[DFT (LDA)] rutile TiO2 supercell (16 formula units) containing 1 oxygen vacancy and 2 Al substituting for Ti, lowest arrangement found, (101) film strained 50% of the way to the lattice of RuO2, space group P1, the ideal rutile cell's axes (remark: not checked against measurements; the rutile cell can't hold a distortion that may lower it; for one orientation of the dopants; the cell is polar, so this may be a frozen ferroelectric's response; undoped rutile TiO2 comes out much too soft; includes local shifts around the defects): formal-charge ionic polarization = 7.8 μC/cm²
[optB88-vdW//rev-vdW-DF2] surface reaction BO(ads) → B(ads) + O(ads) on Ru(0001) (remark: the same calculation in rev-vdW-DF2 missed its lab check): activation energy from the adsorbed reactant = 1.95 eV
[transition-state theory on r2SCAN+rVV10] amorphous SiO2 surface with 1.4 free OH/nm², etch step (*O)3SiF + HF(g) + H2O(g) → (*O)2SiF2 + *OH + H2O(g) (HF breaking the Si-O back bond, with H2O as the proton's relay), at the Si that starts bonded to F at 1.58, O at 1.62, O at 1.64 and O at 1.66 Å, whose 1.66 Å bond breaks, 1.45 nm² cell (remark: this method missed its lab check on barriers; a lower adsorbed state, with the proton already passed, may exist; one patch of a glass that a learned potential made; one site of one small amorphous model; the surface is metastable, as it has a lower form): log10 k (k in s⁻¹, reaction from the adsorbed state, 25 °C) = 6.2, log10 k (k in s⁻¹, reaction from the adsorbed state, 250 °C) = 8.7, log10 k (k in s⁻¹, reaction from the adsorbed state, 600 °C) = 10.0
[transition-state theory on rev-vdW-DF2//r2SCAN+rVV10] TiN(111), with a full layer of O in the places of the next N, and H on one O in three, carrying the product of Mo(CO)6 → Mo(CO)5* + CO, reaction Mo(CO)5* + H2 → Mo(CO)5(H2) (which leaves the surface), 0.93 nm² cell, gas at 10 Pa (remark: not checked against measurements; the precursor's own reaction is doubtful): Arrhenius activation energy of the reaction from the adsorbed state at 250 °C = 0.81 eV, lg(k/s⁻¹) for the reaction starting from the adsorbed state, 250 °C = 4.4, log10 of the backward rate constant (s⁻¹) at 250 °C = 8.0, log10 γ (γ = reaction probability per collision) at 250 °C = -8.7
[RPBE//rev-vdW-DF2] CH3N(CH2)CCHN(CH2)CH2(ads) → CH3N(CH)CCHN(CH2)CH2(ads) + H(ads) on Ni-terminated δ-Ni2Si(100) (axes b < a < c): activation energy from the adsorbed reactant = 0.56 eV
[ωB97M-V/SMD//B3LYP-D4] the aqueous cleavage of the Si-N bond of Si(NH2)3-NHSiH3 (a cluster model of silicon nitride) by H2F3⁻, 3 further explicit waters, etchant at 1 mol/L, associative path (remark: this method missed its lab check; the change with temperature is unreliable; probably overstates the barrier, as another protonated group would leave first; ωB97M-V's Si-N barriers are far below those from measured etch rates): Gibbs free energy of activation ΔG‡ at 80 °C for the greatest climb from the reactants or any previously reached minimum = 40.2 kJ/mol, log10 of the Eyring rate constant per bond (s⁻¹) at 80 °C and 1 M etchant = 6.9
[DFT (r2SCAN)] amorphous indium gallium zinc oxide with an atomic ratio of In:Ga:Zn = 1:1:2, Zn atom (bonded to 4 O; 3.28 Å from the defect) at an O vacancy holding one H (charge -1; as H on metal; the missing O was bonded to 1 In and 2 Zn; nearest metals Zn at 1.9 Å, Zn at 2.3 Å, Zn at 2.9 Å, In at 2.9 Å and Zn at 3.3 Å) (remark: such values missed their lab check; a learned potential made the glass; it may ionize in a larger cell; metals trap two of the electrons, and in HSE06 such forms are almost never as stable as charge +1; includes a lasting rearrangement of the glass): C_Q (e²qQ/h) of ⁶⁷Zn = 15.8 MHz, electric-field-gradient (EFG) asymmetry η = 0.83
[PBE0-D3(BJ) on r2SCAN+rVV10 geometries] Si32P4O74 model of phosphosilicate glass with one phosphorus atom per eight silicon atoms, reaction Si-O + H2O → Si-OH + H-O of one molecule with one Si-O bond, mean over 3 typical bonds (remark: the same calculation in r2SCAN+rVV10 missed its lab check on reaction energies; the glass is a bond-switching model; at some sites it includes a lasting rearrangement of the glass): energy of reaction from the separated gas molecule and glass, negative when energetically favored = 0.46 eV
[HISS] single N-for-O substitution in amorphous-phase InGaZnO4, at an O site originally bonded to Ga at 1.93 Å, Zn at 1.95 Å, Ga at 1.97 Å (remark: a learned potential made the glass; not checked against measurements, and a related check on crystals missed; a single hole may be bound too weakly; one site in one model; includes a lasting rearrangement of the glass): Ec − ε(+1/0) = 1.36 eV, ε(+1/0) − Ev = 2.19 eV
[r2SCAN+rVV10] atomic O adsorbed on GaN(10-10), with one OH on each top Ga and one H on each top N, coverage 1.01 per nm² (remark: a bond of the surface opens): shortest O_ads–Ga_surf bond distance = 1.82 Å, shortest O_ads–N_surf bond distance = 1.43 Å
[scalar-relativistic r2SCAN] isolated Co⁰–Kr⁰ atom pair, lowest electronic state found, the interaction energy over the bare nuclei's repulsion (remark: not checked against measurements; r2SCAN's free Co atom has a configuration that isn't the lowest in CCSD(T)): screening function Φ(R = 1.5 Å) = 0.00125, screening function Φ(R = 1.6 Å) = 0.000855, screening function Φ(R = 1.8 Å) = 0.000406, screening function Φ(R = 2 Å) = 0.000192, screening function Φ(R = 2.2 Å) = 7.76e-05, screening function Φ(R = 2.4 Å) = 2.76e-05
[PBE0-D3(BJ)] gas-phase reaction CuCp2 → CuCp + Cp: d_min(Cu-C) to the leaving ligand in the reactant = 2.054 Å, max. Cu-C bond length, leaving ligand in reactant = 2.528 Å, total Mayer-Wiberg bond order to the leaving ligand = 0.68, net charge on the dissociating ligand in the undissociated reactant from Bader analysis = -0.37 e, electronic dissociation energy to frozen fragments = 245 kJ/mol
[transition-state theory on HSE06-D3(BJ)//r2SCAN+rVV10] amorphous HfO2 surface with an OH density of 6.7 nm⁻², reaction O-H* + Ru(EtCp)2 → O-Ru(EtCp)* + EtCpH (Ru(EtCp)2 = bis(ethylcyclopentadienyl)ruthenium) at a full inhibitor layer of acetylacetone (enol) (bound by Hacac + OH* → C5H7O2* + H2O; 3.3 per nm²), less one molecule per cell,, 1.19 nm² cell, gas at 10 Pa (remark: not checked against measurements; a higher saddle may lie on the way; from a constrained structure, not a true saddle; one patch of a glass that a learned potential made; with estimated vibrations): log10 of the backward rate constant (s⁻¹) at 250 °C = 7.9, log10 γ (γ = reaction probability per collision) at 250 °C = -30.5
[r2SCAN-D4//ωB97X-D3(BJ)] splitting of a free Si(O)HBr molecule into neutral SiOBr and H fragments (remark: not checked against measurements): bond cleavage energy at 0 K = 3.29 eV
[r2SCAN+rVV10] H-passivated Si(001)-(2×1) with rebonded SB step edges, reaction SiHSiH3(g) + H* → SiH2(SiH3)* (insertion in a surface bond) at a surface Si atom that is rebonded to a step, 4.73 nm² cell (remark: not checked against measurements; no saddle was found): activation barrier from the start of the path = 0.00 eV
[PBE0-D3(BJ)] gas-phase reaction ZrCl(NH2)3 → Zr(NH2)3 + Cl: Zr-Cl bond length to the leaving ligand in the reactant = 2.391 Å, total Mayer-Wiberg bond order to the leaving ligand = 0.86, relaxed force constant of the dissociating bond = 196 N/m, net charge on the dissociating ligand in the undissociated reactant from Bader analysis = -0.71 e, electronic dissociation energy to frozen fragments = 540 kJ/mol
[rev-vdW-DF2] SiBrCl3* → SiCl3* + Br* on the Si-terminated TaSi2(10-12) surface: length of the breaking Si-Br bond in the transition state = 2.36 Å, magnitude of the imaginary vibrational wavenumber at the saddle point, slab kept rigid = 88 cm⁻¹, total net Bader charge of the adsorbed species in the TS geometry = -0.21 e, ZPE correction to Ea,fwd = -0.02 eV
[DFT-PBEsol] rutile TiO2 with 2 Al for Ti and 1 O vacancy in 8 formula units, lowest arrangement found, (110) film strained 50% of the way to the lattice of SnO2, space group P1, the ideal rutile cell's axes a ≤ b (remark: not checked against measurements; functionals disagree on whether it's polar; its symmetry isn't settled; undoped rutile TiO2 comes out much too soft; includes local shifts around the defects): mean polar off-centring of titanium along the a axis = 0.017 Å, mean polar off-centring of titanium along the b axis = 0.013 Å, mean polar displacement Δ_Ti along c = 0.170 Å
[r2SCAN with HSE06 band edges + a hydrogenic model with r2SCAN's band mass] orthorhombic Ta3N5, O_N, on the 8f site with 3 Ta neighbours at a mean 2.01 Å (remark: this method missed its lab check): ε(+1/0) − Ev = 2.27 eV, Ec − ε(+1/0) = 0.00 eV
[DFT (LDA)] (Ca, Zr)-codoped w-GaN with Ca on 8.33% and Zr on 8.33% of cation sites, (0001) film at -2% biaxial strain, one quasi-random Ga40Ca4Zr4N48 cell, single domain (remark: the same calculation in r2SCAN+rVV10 missed its lab check): d33,eff of a clamped film along the film normal = 2.37 pm/V
[LAK + Landauer transport] S substituting for Sc at the Σ3 (112)[1-10] symmetric tilt grain boundary in L12 Al3Sc, 0.61 solute atoms per nm² (remark: the same calculation in r2SCAN missed its lab check on pure metals' clean boundaries; may not be converged): solute-induced increase in specific grain boundary resistance = 0.070 fΩ m², RA product = 1.84 fΩ m², electron reflection coefficient R (mean) = 50.9 %, Landauer–Büttiker conductance per unit area = 0.2760 ×10¹⁵ S/m²
[rev-vdW-DF2] CH2CC adsorbed on the Mo (110) facet (remark: this method missed its lab check): formation energy referenced to gas-phase CH4 and H2 = 2.33 eV
[DFT-PBEsol] Al,Y-codoped polar orthorhombic (Pca2_1) Hf0.5Zr0.5O2 with Al on 3.12% and Y on 3.12% of the cation sites and compensating vacancies on 1.56% of the O sites, stress-free, one quasi-random Hf15Zr15AlYO63 cell, single domain, axis 1 the long one and 3 along the polarization as counted from fluorite (remark: not checked against measurements): 33 component of the piezoelectric stress tensor e = -1.42 C/m2, 31 component of the piezoelectric stress tensor e = -1.56 C/m2, 32 component of the piezoelectric stress tensor e = -1.52 C/m2, 15 component of the piezoelectric stress tensor e = -0.19 C/m2, 24 component of the piezoelectric stress tensor e = 0.79 C/m2
[rev-vdW-DF2] orthorhombic Rh1 Si1(102) slab (Pnma, orthorhombic), outer planes as cut: Rh/Rh/Si/Rh at depths of 0.0/0.5/1.1/1.4 Å, axes: 5.6 × 3.1 × 6.4 Å (remark: not checked against measurements): surface formation energy (at mid-range chemical potentials) = 2.40 J m⁻², surface formation energy (Si-poor limit) = 2.19 J m⁻², surface formation energy (Si-rich limit) = 2.60 J m⁻²
[harmonic transition-state theory on RPBE//rev-vdW-DF2] reaction AlH2(N(CH3)2)* → AlH(N(CH3)2)* + H* on Al-terminated γ-TiAl(110) (remark: the saddle is mainly another motion than the bond's breaking): log10(k1/s⁻¹), forward step, T = 200 °C = 10.2, log10(k1/s⁻¹), forward step, T = 300 °C = 10.6, log10(k1/s⁻¹), forward step, T = 400 °C = 11.0, common logarithm of the rate constant of the back reaction in s⁻¹ per site, at 300 °C and unit coverages = 7.0, common logarithm of the reaction probability per molecule striking the surface from the gas at 300 °C = 0.0
[hybrid DFT (HSE06)] 4H-SiC (P63mc, hexagonal), P_Si–F_C pair, 4H polytype, charge +1, spin 1/2, on the hexagonal site of Si and the quasi-cubic site of C, about C1 symmetry, nucleus: Si with 4 C at 1.88 to 1.89 Å, 2.94 Å from the atom with the most spin (remark: the isotropic part lacks core polarization): smallest-magnitude principal value of the ²⁹Si hyperfine tensor = -34.3 MHz, middle principal silicon-29 HFC value by magnitude = -35.3 MHz, largest-magnitude principal value of the ²⁹Si hyperfine tensor = -42.1 MHz
[DFT (r2SCAN)] amorphous In-Ga-Zn oxide (In:Ga:Zn = 1:3:2), O atom (bonded to 3 Ga; 3.23 Å from the defect) at interstitial H (charge -1; as a hydroxyl; nearest metals Zn at 2.4 Å, Zn at 2.5 Å, Zn at 2.8 Å, In at 2.9 Å and Ga at 2.9 Å) (remark: not checked against measurements; a learned potential made the glass; metals trap two of the electrons, and in HSE06 such forms are almost never as stable as charge +1; without the cell's charged background, about 0.2 eV higher per unit of positive charge; with the core hole its sign may differ): initial-state O 1s core-level binding energy shift relative to the O average in the defect-free film = 0.34 eV, initial-state chemical shift of the O 1s XPS binding energy from the same atom's defect-free value = 0.01 eV
[r2SCAN+rVV10] Dy-doped rocksalt GaN with 8.33% of the cation sites substituted, stress-free, one quasi-random Ga44Dy4N48 cell: cell volume divided by the number of cation sites = 19.68 Å3
[rev-vdW-DF2] conversion of TaNI4* + H* to TaNI3* + HI* on the N termination of ε-TaN(10-11) (remark: this method puts whole depositions too far uphill): surface reaction energy ΔE, each adsorbate in its own cell = 1.21 eV
[DFT (r2SCAN)] rock-salt ZrN Σ3 (22-1)/(001)[1-10] asymmetric tilt grain boundary (remark: not checked against measurements; a lower structure may exist; the cut leaves faces that lie above the crystal's plain ones): work of separation into two free surfaces = 2.90 J m⁻²
[r2SCAN+rVV10 on r2SCAN geometries] an extra Sn atom in amorphous InGaZnO4, charge +4, mean over cells (remark: not checked against measurements; a learned potential made the glass; a lower path may be missing): Em (10 Å, from lowest-energy site) = 3.73 eV
[r2SCAN+rVV10] 4-cation-layer free-standing (110) slab of α-PbO2-structured TiO2 (Pbcn), indexed on a 4.5 × 5.5 × 4.9 Å cell, bare (remark: not checked against measurements; the k-mesh can miss a band edge): E_vac − E_CBM(bulk) averaged over both faces = 4.44 eV